When gaseous MgCp(OSiMe3) is calculated with PBE0-D3(BJ), the dipole moment μ is 2.20 D, the HOMO eigenvalue is -7.09 eV, the calculated E_LUMO − E_HOMO is 6.41 eV, the ZPE is 522.0 kJ mol⁻¹, the standard molar entropy at 298 K is 485 J/(mol K) and the wavenumber of the strongest IR-active mode in the harmonic approximation is 1088 cm⁻¹. We ran DD-PBE0 on HSE06 geometries on Al on Ga's site next to interstitial F in InGaZnO4 in P2/m (Ga and Zn ordered in rows, charge +2, spin 3/2, about C1 symmetry, nucleus: In with 6 O at 2.13 to 2.27 Å, 3.31 Å from the atom with the most spin) (remark: the isotropic part lacks core polarization) and found that its ¹¹⁵In isotropic hyperfine constant is -5.76 MHz and its ¹¹⁵In anisotropic HF coupling A_aniso (A∥ = A_iso + 2A_aniso) is -0.10 MHz. We ran PBEsol ΔSCF on r2SCAN+rVV10 geometries on an N atom (in C6H18HfN3; bonded to 2 C and Hf) of the adsorbed product of the step O-H* + Hf(NMe2)4 → O-Hf(NMe2)3* + HNMe2 on hydroxylated wurtzite ZnO(0001), with 5.6 bridging OH per nm² (coverage 0.92 per nm²) (remark: not checked against measurements; the slab has an unscreened polarization field; the product may have lower forms) and found that its N 1s XPS chemical shift vs. N bonded to 2 C and one Hf in gaseous tetrakis(dimethylamido)hafnium is -1.80 eV. We ran rev-vdW-DF2//r2SCAN+rVV10 on SiH3(NiPr2) adsorbed on hydroxylated monoclinic ZrO2(-111), with 4.5 bridging OH per nm² (coverage 0.75 per nm², intact) (remark: not checked against measurements; a bond of the surface opens) and found that its adsorption energy, defined as E(adsorbate/surface) − E(surface) − E(free adsorbate) is -0.83 eV. When As incorporated on the Ga sublattice (As(Ga)) in 3C-GaP (neutral, 1e20 defects/cm³) is calculated with HSE06 (partly with r2SCAN force constants) + T-matrix and Boltzmann transport (remark: the same calculation in r2SCAN missed its lab check; from a small supercell, whose images affect the defect strongly; the force constants are rough), the lattice contribution to thermal conductivity at room temperature including boundary scattering with L_b = 20 nm is 6.00 W/mK, the lattice contribution to thermal conductivity at room temperature including boundary scattering with L_b = 100 nm is 11.3 W/mK and the lattice contribution to thermal conductivity at room temperature including boundary scattering with L_b = 1000 nm is 17.0 W/mK. We ran r2SCAN+rVV10 on MoO2Cl2 adsorbed on a full inhibitor layer of butanethiol (bound by BuSH → C4H9S* + ½ H2; 5.7 per nm²) on clean ruthenium (0001) surface (1.57 nm² cell) (remark: it binds more strongly between the inhibitors) and found that its d_min(O_molecule–H_inhibitor) is 2.59 Å, its z-position of the precursor Mo relative to the top heavy atom of the undisturbed layer is 2.3 Å and its Bader charge of the adsorbate is -0.40 e. When t-Hf0.5Zr0.5O2:Y (P42/nmc) with 6.25% Y on the cation sublattice and 1.56% charge-compensating V_O on the O sublattice (clamped to the polar phase's (001) plane at 0% biaxial strain, in its own lowest orientation, one quasi-random Hf15Zr15Y2O63 cell) is calculated with r2SCAN+rVV10 (remark: not checked against measurements; the tetragonal cell is distorted, and is tetragonal only on average), the shortest pseudocubic lattice parameter is 5.055 Å, the intermediate edge length of the pseudocubic cell is 5.095 Å and the long-axis lattice parameter of the pseudocubic cell is 5.262 Å. We ran HSE06 on Ge incorporated on the Ga sublattice (Ge(Ga)) in α-Ga2O3 (with the pure elements as reservoirs) (remark: not checked against measurements) and found that its defect formation energy at mid-gap is 0.16 eV, its thermodynamically stable charge state at E_F = E_VBM + E_g/2 is 1 e and its energy of formation for net charge +1 with the electron chemical potential at the VBM is -2.15 eV.